First-principles data

PBEsol with spin-orbit coupling gives an SnS-type monolayer of GeS (at +4% biaxial strain, relaxed from a polar start) (remark: not checked against measurements) a valence band maximum relative to the vacuum above (at 0.74 of the way from Γ to X) of -5.179 eV and a conduction band minimum relative to the vacuum above (at 0.79 of the way from Γ to X) of -3.527 eV.
rev-vdW-DF2 gives C6H6 adsorbed on the Mo/N-terminated (001) surface of β-Mo2N (remark: this method missed its lab check on binding energies) an adsorption free energy in the harmonic approximation at 200 °C and 10 Pa of -1.32 eV, an adsorption free energy in the harmonic approximation at 300 °C and 10 Pa of -1.05 eV and an adsorption free energy in the harmonic approximation at 400 °C and 10 Pa of -0.80 eV.